First-principles data

When a surface W atom (bonded to 10 W, and to C of the adsorbate; level with the adsorbate-free surface's top heavy atom) beside the adsorbed product of the step SiMe3* → SiMe2* + Me* (earlier: SiMe3(NMe2) dissociates at its bond to NMe2) on pristine W(110) (coverage 0.88 per nm²) is calculated with r²SCAN on r²SCAN+rVV10 geometries (remark: the product may have lower forms), the Bader effective charge of tungsten in the ground state is 0.20 e and the Q_Bader of W (final state, incl. core-hole charge) is -0.39 e.